According to r²SCAN with HSE06 band edges, a Bi atom occupying a Pb lattice site in palmierite (K2Pb(SO4)2) (remark: further charges may be stable) has a zero-phonon line (ZPL) for hole capture at q = 0 of 4.17 eV, a structural relaxation energy after a defect of charge 0 captures a hole of 1.69 eV, an average vibrational quantum for hole capture by a center of charge 0 of 52 meV, a crossing-point barrier for nonradiative multiphonon hole capture by the center in charge state 0 of 0.91 eV, a photoluminescence peak energy for radiative recombination of a valence-band hole with the defect in charge state 0 of 2.48 eV and an emission bandwidth at room temperature for hole capture by a center of charge 0 of 0.80 eV. According to r²SCAN with HSE06 band edges, an Y antisite on the Ta site in fergusonite YTaO4 (space group C2/c) (remark: further charges may be stable) has a zero-phonon transition energy for electron capture by the q = -1 defect of 4.12 eV, a reorganization energy for electron capture by the q = -1 defect of 1.09 eV, an average phonon energy for electron capture in charge state -1 of 50 meV, a lower-bound Huang-Rhys factor for capture of an electron by the defect with charge -1 of 21.8, a classical nonradiative multiphonon (NMP) barrier for electron capture in charge state -1 of 2.11 eV and a luminescence band maximum for radiative capture of an electron by the defect with charge -1 of 3.03 eV. At the r²SCAN with HSE06 band edges level, a Cl atom occupying an O lattice site in barium tetragermanate-type BaSi4O9 (space group P321) (site 6g at 0.11 0.79 0.33) (remark: further charges may be stable) shows a (+1/-1) charge transition level above the VBM of 5.26 eV and a (+1/-1) charge transition level below the CBM of 1.20 eV. At the r²SCAN with HSE06 band edges level, the H interstitial in Ba2Sn3O8 (space group C2/m) (remark: further charges may be stable) shows a N_unpaired (q = +1) of 0.00 and a N_unpaired (q = 0) of 1. At the DD-RSH-CAM level, a Li antisite on the Zn site in LiZn(CO3)(OH) (space group Pmn21) (remark: further charges may be stable) shows an acceptor ionization energy (0/-1) of 3.14 eV and a (0/-1) charge transition level below the CBM of 5.88 eV. According to r²SCAN with HSE06 band edges, alpha-AgGaO2 (space group R-3m) has a p-type doping limit above the VBM of -0.46 eV and an n-type Fermi-level limit below the conduction band edge of -0.22 eV. At the r²SCAN+rVV10 with HSE06 band edges level, a Sb antisite on the Ca site in Ca2Sb2S5 (space group P21/c) (site 4e at 0.11 0.22 0.31) shows a (+1/0) charge transition level above the VBM of 1.58 eV, a donor ionization energy (+1/0) of 0.56 eV, an acceptor ionization energy (0/-1) of 1.65 eV, a (0/-1) charge transition level below the CBM of 0.49 eV, a (-1/-3) charge transition level above the VBM of 2.03 eV and a (-1/-3) charge transition level below the CBM of 0.11 eV. At the DFT-HSE06 level, an oxygen–hafnium divacancy (V_O–V_Hf) in ordered Hf0.5Zr0.5O2 (space group Pc) (an ordered alloy) (remark: v_Hf can rearrange into a lower defect) shows an E_b (V_Hf′′′′ + V_O^•• ⇌ (V_Hf-V_O)′′, isolated defects minus complex) of 2.99 eV and an E_b (V_Hf′′′′ + V_O^• ⇌ (V_Hf-V_O)′′′, isolated defects minus complex) of 1.73 eV. At the r²SCAN+rVV10 with HSE06 band edges level, a Sn antisite on the Cd site in chalcopyrite CdSnAs2 (in the growth that favours it most) (remark: further charges may be stable) shows a ΔE_f(q = +2) with the Fermi energy at the VBM of -0.29 eV, a ΔE_f(q = +1) with the Fermi energy at the VBM of -0.03 eV and a ΔE_f(q = 0) with the Fermi energy at the VBM of 0.24 eV. According to DFT-r2SCAN, a (10-12)-oriented surface of Nb5N6 (space group P63/mcm) (N termination above Nb, N and Nb) has a work function φ of 3.4 eV. According to DFT-HSE06, the N–F complex (N_O–F_O) in romarchite (SnO) (remark: shallow levels aren't counted) has an only thermodynamically stable charge state of 0 e. According to r²SCAN+rVV10, a neutral Co vacancy in Th8Co3IrSe4 (space group R-3m) (Co-rich) has a defect formation enthalpy ΔH_f of 1.2 eV.